First-principles data

Task: estimate the r2SCAN with semicore states result for an O atom (bonded to 1 In and 3 Zn at 1.97 to 2.14 Å) in a-In–Ga–Zn–O with cation ratio In:Ga:Zn = 2:1:3 (pristine structure from quench run 6) (remark: such values missed their lab check; a learned potential made the glass).
Answer: ¹⁷O quadrupole coupling constant (C_Q) 2.82 MHz

Task: estimate the DFT (r2SCAN) result for an extra Sb atom in amorphous TiSi (relaxed from the largest voids, mean over sites) (remark: a learned potential made the glass).
Answer: electrons lost by Sb at its resting site (Bader analysis) -0.90 e, atomic volume of Sb at its relaxed site from Bader analysis 24.9 Å³, local moment on the Sb atom at its resting site 0 Bohr magnetons and equilibrium distance between Sb and the closest atom 2.64 Å

Task: estimate the PBEsol on r2SCAN geometries result for H on O's site (1.3 Å outside the electrode's outer plane; nearest its centre are H at 0.0 Å, W at 1.9 Å and W at 2.0 Å) in a stack of amorphous HfO2 between W(110) electrodes with 6.2 more O per nm² (remark: atoms' shifts narrowly missed their lab check; one small model of the interface; the stack has a lower, rebuilt form).
Answer: initial-state shift in the 4f binding energy of one tungsten atom caused by the defect centered 1.9 Å away -0.24 eV, initial-state shift in the 4f binding energy of one tungsten atom caused by the defect centered 2.0 Å away -0.23 eV, initial-state shift in the 4f binding energy of one hafnium atom caused by the defect centered 2.2 Å away 0.11 eV, initial-state shift in the 1s binding energy of one oxygen atom caused by the defect centered 2.5 Å away 0.16 eV, initial-state shift in the 1s binding energy of one oxygen atom caused by the defect centered 2.6 Å away 0.09 eV and defect-induced chemical shift of the oxygen 1s binding energy (initial state, one atom, lower-valued of 2 environments at 2.7 Å from the defect centre) 0.09 eV

Task: estimate the DFT (r2SCAN) result for fcc Cu (perfect crystal) (smallest cell, too small to slip, elongated along the normal to (114) at 0 K without lateral cell relaxation or shear, tensile stress counted positive).
Answer: normal stress at 18% strain 21.4 GPa, normal stress at 21% strain 22.7 GPa, normal stress at 24% strain 23.4 GPa, normal stress at 27% strain 23.8 GPa, normal stress at 30% strain 23.9 GPa and normal stress at 30.75% strain 23.9 GPa

Q: What does r2SCAN+rVV10 give for a single Ir atom adsorbed at the B step edge (triangular microfacet) of Os(0001)?
A: The energy at the lower step edge relative to the terrace is -0.741 eV.

Task: estimate the harmonic transition-state theory on r2SCAN+rVV10//rev-vdW-DF2 result for the reaction Ir(C2H4)2(Cp)* → Ir(C2H4)2* + (Cp)* on Ir(211) precovered with 7.7 O per nm² (in-plane cell area 1.82 nm²) (remark: the same calculation in rev-vdW-DF2 missed its lab check on clean surfaces' barriers; the barrier may be too high, as the path starts above the reactants' lowest state; a lower path may have been missed; DFT didn't follow the whole path; may be too fast, as any rise to the separated fragments isn't counted).
Answer: log10 of the forward rate coefficient in s⁻¹ at 200 °C -0.9, log10 of the forward rate coefficient in s⁻¹ at 300 °C 1.4 and log10 of the forward rate coefficient in s⁻¹ at 400 °C 3.0

Task: estimate the DFT (r2SCAN) result for a Ga atom (bonded to 4 O and 1 H; to 5 O without the defect; 1.79 Å from the defect) at an O vacancy holding one H (charge +1; as H on metal; the missing O was bonded to 1 In and 2 Ga; nearest metals Ga at 1.8 Å, Ga at 2.0 Å, In at 2.6 Å, In at 3.3 Å and In at 3.3 Å) in a-InGaO (In:Ga = 2:1) (remark: such values missed their lab check; a learned potential made the glass).
Answer: ⁷¹Ga QCC (C_Q) 25.9 MHz and asymmetry η_Q of the quadrupole coupling tensor 0.53

Q: What does HISS give for an interstitial O2 molecule in a-InGaZnO of composition In:Ga:Zn = 5:1:6 (next to a void, where at charge 0 it settles as molecular O2 in the triplet state, one O lacking metal bonds and the other forming a 2.32 Å bond to Zn) (remark: a learned potential made the glass; not checked against measurements, and a related check on crystals missed; one site in one model; includes a lasting rearrangement of the glass)?
A: The charge-state transition level (2-/-) under the CBM is 0.71 eV.